{"formula": "breaking of the Si-O bond of Si(OH)3-OH by the OH⁻ anion in aqueous medium", "case": "microsolvated by 4 extra waters, 1 mol/L etchant, associative route", "xc": "r2SCAN-D4/SMD//B3LYP-D4", "remark": "this method missed its lab check", "Gibbs free energy of the reactant complex relative to the separated reactants at 25 °C [kJ mol⁻¹]": -15.6, "Gibbs energy of activation Δ‡G for TS1 measured from the isolated reactants (formation of the Si-O bond, 25 °C) [kJ mol⁻¹]": 35.2, "free energy of the adduct intermediate relative to the isolated reactants at 25 °C [kJ mol⁻¹]": 11.0, "free energy of the second transition state (Si–O bond breaking) relative to the isolated reactants at 25 °C [kJ mol⁻¹]": 33.1, "G(product complex) − G(separated reactants) at 25 °C [kJ mol⁻¹]": -16.0}
{"formula": "the aqueous cleavage of the Ge-H bond of GeH(SiH3)2-H (a cluster model of SiGe) by acid hydrolysis with H3O⁺", "case": "3 further explicit waters, etchant at 1 mol/L, direct path with no adduct", "xc": "ωB97M-V/SMD//B3LYP-D4", "remark": "this method missed its lab check; the change with temperature is unreliable; ωB97M-V's barriers for Ge and SiGe are far above those from measured etch rates", "free energy of activation ΔG_act (80 °C, max. rise from reactants or any prior minimum) [kJ mol⁻¹]": 158.2, "log10(k_Eyring/s⁻¹) per bond at 80 °C with 1 mol/L etchant": -10.5, "free energy of activation ΔG_act (160 °C, max. rise from reactants or any prior minimum) [kJ mol⁻¹]": 172.3, "log10(k_Eyring/s⁻¹) per bond at 160 °C with 1 mol/L etchant": -7.8}